First-principles data

As measured, CdAs2 (tetragonal, I4122) has a density of 5.64 g/cm³. DFT-r2SCAN gives CdAs2 in P-3m1 a cell parameter a of 3.773 Å, a unit-cell parameter c of 5.362 Å, a calculated density of 6.588 g/cm^3, an average nearest-neighbor distance of 2.714 Å and an average distance from Cd to its 6 nearest neighbors of 2.936 Å.